Calculations on MnNi14Ir (space group Amm2, #38) with r2SCAN yield a mean Bader basin volume (Mn) of 9.5 Å³, a mean Bader basin volume (Ni) of 10.8 Å³ and a mean Bader basin volume (Ir) of 16.1 Å³. With r2SCAN+rVV10, we obtain for C14H10Br2Cu2N4 (space group C2/c) a gap slope with pressure of -77.7 meV/GPa, a calculated gap slope with log volume of 0.70 eV, a calculated least direct gap slope with log volume of 0.70 eV and a hydrostatic bulk modulus of 9.1 GPa. Calculations on Pu2Ir3Al (space group R-3m) with r2SCAN yield a mean Bader basin volume (Pu) of 18.2 Å³, a mean Bader basin volume (Ir) of 21.6 Å³ and a mean Bader basin volume (Al) of 5.6 Å³. Calculations on Ca2AgGe2 (space group P4/mbm, #127) with r2SCAN yield an electrons per atom (filled shells, Ag 4d) of 9.8, a band centre from the Fermi level (filled shells, Ag 4d) of -4.96 eV, an electrons per atom (filled shells, Ge 4s) of 1.7, a band centre from the Fermi level (filled shells, Ge 4s) of -8.20 eV, an electrons per atom (filled shells, Ge 4p) of 3.6 and a band centre from the Fermi level (filled shells, Ge 4p) of -2.10 eV. With HSE06, we obtain for C14H19NO5 (space group P1, #1) a calculated band gap of 4.6 eV. Calculations on Na3AsS3 (space group P2_13, #198) with r2SCAN yield a mean Bader basin volume (Na) of 9.7 Å³, a mean Bader basin volume (As) of 21.8 Å³ and a mean Bader basin volume (S) of 34.8 Å³. With r2SCAN+U+rVV10 shifted to the HSE06 gap, we obtain for K2LiCoCl6 (space group P-3m1, #164) a refractive index at 589 nm (across c) of 1.88 and a refractive index at 589 nm (along c) of 1.87. Calculations on Ba2Cu2AlF12 (space group P-1, #2) with r2SCAN yield an electron density of states mass of 14 m_e, an effective density of conduction states at 300 K of 1.3e+21 per cm³, a distance to the next conduction band of its spin of 0.73 eV, a hole mass of 15 m_e, a hole density of states mass of 11 m_e and an effective density of valence states at 300 K of 9e+20 per cm³. With r2SCAN, we obtain for Cu4IBr2Cl (space group I-42m, #121) a distance to the next valence band of 0.00 eV. Calculations on CaYPtAu (space group Amm2) with r2SCAN yield a permittivity at 633 nm (ε1) of -1.0 and a permittivity at 633 nm (ε2) of 8.9. With r2SCAN, we obtain for HfPdSi (space group P-62m, #189) a mean Bader basin volume (Hf) of 13.5 Å³, a mean Bader basin volume (Pd) of 18.3 Å³ and a mean Bader basin volume (Si) of 16.5 Å³. Calculations on Sr9H14O2 (space group P-3) with r2SCAN yield a mean Bader basin volume (Sr) of 20.5 Å³, a mean Bader basin volume (O) of 19.4 Å³ and a mean Bader basin volume (H) of 16.9 Å³. With r2SCAN, we obtain for Hf2TiInC (space group P4/mmm, #123) a colour CIELAB (L*) of 74, a colour CIELAB (a*) of -1, a colour CIELAB (b*) of -6 and a colour CIELAB (C*) of 6. With r2SCAN, we obtain for B20 FeGe a colour CIELAB (L*) of 76, a colour CIELAB (a*) of 1, a colour CIELAB (b*) of 1 and a colour CIELAB (C*) of 1. With r2SCAN, we obtain for W2MoB (space group Cmcm) an energy of formation of -0.2 eV per atom. Calculations on RbFeNbSe3 (space group P21/m) with r2SCAN yield a net moment of 0.0 μB per atom.